[r²SCAN+rVV10] rhombohedral FFeHO(01-12) surface [R3m, No. 160] (remark: may be polar): surface formation energy = 0.7 J m⁻²
[r2SCAN meta-GGA] tetragonal Al2BeGeN4(102) surface [I-42m, No. 121]: surface formation energy = 2.4 J m⁻²
[GGA-PBEsol] hexagonal RhSn(11-21) surface [P-62m, No. 189]: surface formation energy = 1.6 J m⁻²
[r2SCAN meta-GGA] orthorhombic SeSn(100) surface [Pnma, No. 62]: surface formation energy = 0.1 J m⁻²
[r2SCAN meta-GGA] Si2C [P43212], (102) surface (remark: may be polar): surface formation energy = 1.8 J m⁻²
[r²SCAN+rVV10] trigonal I7La3Te(10-11) surface [P3m1, No. 156] (remark: may be polar): surface formation energy = 0.3 J m⁻²
[r2SCAN meta-GGA] A15 GeTa3(221) surface: surface formation energy = 2.1 J m⁻²
[r2SCAN meta-GGA] monoclinic Cs3F6Nb2O6Ta(010) surface [Pc, No. 7]: surface formation energy = 0.3 J m⁻²
[r2SCAN meta-GGA] Mg2Mo3O8 [P63mc], (10-12) surface (remark: may be polar): surface formation energy = 1.5 J m⁻²
[r2SCAN meta-GGA] ZrGe [Pnma], (210) surface: surface formation energy = 1.2 J m⁻²
[r²SCAN+rVV10] orthorhombic Hg4SSe3(110) surface [Pmn21, No. 31] (remark: perhaps lowered by a distortion): surface formation energy = 0.3 J m⁻²
[r2SCAN meta-GGA] Nb12Ge3Sb [Fm-3], (321) surface: surface formation energy = 2.1 J m⁻²
[r2SCAN meta-GGA] tetragonal Al2O5Si(001) surface [I41/amd, No. 141]: surface formation energy = 1.5 J m⁻²
[r2SCAN meta-GGA] Mo5Si2As [I4/mcm], (110) surface: surface formation energy = 1.2 J m⁻²
[r2SCAN meta-GGA] hexagonal As3Nb4Se(21-30) surface [P-6m2, No. 187]: surface formation energy = 1.9 J m⁻²
[r2SCAN meta-GGA] tetragonal O6PbSn2(110) surface [P42/mnm, No. 136]: surface formation energy = 1.2 J m⁻²